Simulation summary

formula; space group; functional; result
PbSiO4; Pmn21, orthorhombic; DFT-LDA; volume per atom 10 Å^3/atom
W2Mo2TeS3Se4; Pm, monoclinic; r2SCAN+D3(BJ); "mean S–neighbor distance (3 nearest neighbors) 2.406 Å; mean Te–neighbor distance (3 nearest neighbors) 2.703 Å"